r2SCAN meta-GGA gives a (071)-oriented surface of orthorhombic Cu3Mg4Hg4Ga3Te14 in C222 a surface energy of 0.30 J/m². phonons alone in r2SCAN, at 300 K gives NiBeP in F-43m a mean free path of electrons at 300 K in r2SCAN of 4.8 nm. r2SCAN+rVV10 gives orthorhombic CsLiMg3Bi2Se in Aem2 a bulk modulus of 23 GPa. r2SCAN meta-GGA gives the (201) surface of MnRuSn in Pnma a work function of 4.09 eV. r2SCAN meta-GGA gives a (211)-oriented surface of CsCl-type TaMo a work function of 3.97 eV. r2SCAN+rVV10 predicts that monoclinic SbS2 in P2_1/c has a volume of 23.6 Å³ per atom. r2SCAN+rVV10 predicts that monoclinic CsTlIn2Te4 in C2/c has a volume of 40.9 Å³ per atom. r2SCAN meta-GGA predicts that Cs4KSiBiAs2 in P21/m has a volume of 41.9 Å³ per atom. HSE06 hybrid DFT gives orthorhombic BePtS in Pca2_1 a calculated band gap of 0.35 eV. r2SCAN meta-GGA predicts that tetragonal lithium thiophosphate in I-42m has a density of 1.91 g/cm³, an energy above competing phases of 10 meV/atom and a cohesive energy of 3.56 eV/atom. r2SCAN meta-GGA gives monoclinic Co2Fe3Se13 in C2/c a density of 6.66 g/cm³, an energy above competing phases of 47 meV/atom, a cohesive energy of 3.35 eV/atom and a states at Fermi level of 0.26 per eV per atom. Ziman's formula (on r2SCAN's electron-phonon coupling, with PBEsol's spin-orbit correction) gives trigonal In2Te in P-3m1 (spin-orbit: if heavy) a rise of the phonon-limited resistivity with temperature at 300 K in r2SCAN, with any correction for spin-orbit coupling of 0.339 % per K.